Calculated properties

With HSE06 on r2SCAN+rVV10 geometries, we obtain for an unsupported 6-cation-layer (001) slab cleaved from ferroelectric o-Hf$_{0.5}$Zr$_{0.5}$O$_2$ (Pca21) (polar axis c, Hf and Zr in alternate planes, at -1.5% biaxial strain, bare, faces named by its polarization as cut) (remark: not checked against measurements; the film left that phase as it relaxed, and what it became depends on the search) a (E$_{slab}$ − N·E$_{bulk}$)/(2A), with E$_{bulk}$ at the same strain as the slab of 1.257 J m-2, an excess energy over the strain-free bulk monoclinic polymorph (P21/c) of 424.9 meV per cation and a difference in vacuum energy level, positively poled face minus negatively poled face of 0.00 eV.

With r2SCAN+rVV10, we obtain for a slab model of the monoclinic ZrO$_2$ (001) surface (P21/c, free-standing, 6 cation layers) (in-plane cell optimized, areas taken as A$_0$ (as cut), no surface passivation) (remark: not checked against measurements; the film left that phase as it relaxed, and what it became depends on the search) a surface excess energy per unit area relative to the parent crystal, averaged over both sides of 1.338 J m-2, a ΔE$_{tot}$ w.r.t. the bulk P21/c phase of 373.7 meV per cation and a magnitude of the vacuum potential step across the slab of 0.00 eV.

With LDA on r2SCAN+rVV10 geometries, we obtain for an unsupported 5-cation-layer (111) slab cleaved from ferroelectric o-HfO$_2$ (Pca21) (P ∥ c, 1 × (O → 2 Cl) per face, 45 Å² cell) (remark: not checked against measurements; includes the effect of the field from its faces' net charge) an area-normalized excess energy ΔE/2A (average of both faces, relative to the crystal and free HCl and H$_2$O at 0 K) of 0.989 J m-2, a relative energy (references: monoclinic P21/c bulk, free HCl and free H$_2$O, 0 K) of 325.7 meV per cation and an energy of the exchange reaction between the bare film and HCl, evolving H$_2$O, per O replaced by 2 Cl (negative if exothermic) of -1.907 eV.